Simulation summary

[DFT (LDA)] In2Te3, nanosheet, constrained to the Sb2Te3 lattice (remark: doubtful): density of states within about 0.2 eV of the Fermi level = 0.423 states/eV per atom
[PBE+D3(BJ)] hexagonal TiMoS4 (P-6m2, no. 187), -1.5% biaxial strain parallel to (0001) (remark: doubtful): density of states within about 0.2 eV of the Fermi level = 0.177 states/eV per atom